## N-covered Mo(111) surface (atomic N adlayer), 1.2 nm² cell
rev-vdW-DF2 results
remark: the surface itself rearranges
adsorbate formation energy averaged over the layer, 20.8 nm⁻², with the chemical potential set by N₂(g): -0.71 eV

## an adlayer of CH3C on Ru(10-11), 0.93 nm² cell
r2SCAN+rVV10//rev-vdW-DF2 results
E_f per adsorbate at 8.6 nm⁻² (average, referenced to CH₄(g) and H₂(g)): 0.95 eV
E_f per adsorbate at 9.7 nm⁻² (average, referenced to CH₄(g) and H₂(g)): 1.15 eV
E_f per adsorbate at 10.8 nm⁻² (average, referenced to CH₄(g) and H₂(g)): 1.33 eV

## H-covered Ir(211) surface (atomic H adlayer), 1.09 nm² cell
r2SCAN+rVV10//rev-vdW-DF2 results
adsorbate formation energy averaged over the layer, 16.4 nm⁻², with the chemical potential set by H₂(g): -0.64 eV
adsorbate formation energy averaged over the layer, 20.1 nm⁻², with the chemical potential set by H₂(g): -0.60 eV
adsorbate formation energy averaged over the layer, 21.9 nm⁻², with the chemical potential set by H₂(g): -0.59 eV
adsorbate formation energy averaged over the layer, 23.8 nm⁻², with the chemical potential set by H₂(g): -0.56 eV

## adlayer of Me-amd on Si-terminated CoSi2(111), 1.12 nm² cell, Me-amd: N,N'-dimethylacetamidinate
rev-vdW-DF2 results
remark: not checked against measurements
ΔEf per adsorbate at θ = 0.9 nm⁻² (ref. CH₄(g), NH₃(g), H₂(g)): 3.01 eV
ΔEf per adsorbate at θ = 1.8 nm⁻² (ref. CH₄(g), NH₃(g), H₂(g)): 3.15 eV
ΔEf per adsorbate at θ = 2.7 nm⁻² (ref. CH₄(g), NH₃(g), H₂(g)): 3.29 eV
ΔEf per adsorbate at θ = 3.6 nm⁻² (ref. CH₄(g), NH₃(g), H₂(g)): 3.61 eV

## NH₂ adlayer/C49-TiSi₂(021) (Si-terminated, a < c < b), 1.36 nm² cell
r2SCAN+rVV10//rev-vdW-DF2 results
remark: not checked against measurements; the surface itself rearranges; lies above a mixture of thinner and denser layers in rev-vdW-DF2
E_f per adsorbate at 8.8 nm⁻² (average, referenced to NH₃(g) and H₂(g)): -0.71 eV